Simulation summary

compound, case, functional, tensile stress at 0% strain [GPa], tensile stress at 3% strain [GPa], tensile stress at 6% strain [GPa], tensile stress at 9% strain [GPa], tensile stress at 10.5% strain [GPa], tensile stress at 11.25% strain [GPa]
P solute occupying a host-atom site in the Σ5 (310)/[001] symmetric tilt GB of fcc Cu, "one P atom per 0.20 nm² of boundary, pulled along its normal at 0 K with the lateral lattice held, 40-site bicrystal 3.6 Å across at its narrowest with boundaries 12 Å apart, strain counted from the clean bicrystal's length, tension positive", DFT (PBEsol), 1.1, 6.5, 10.7, 13.5, 13.7, 11.2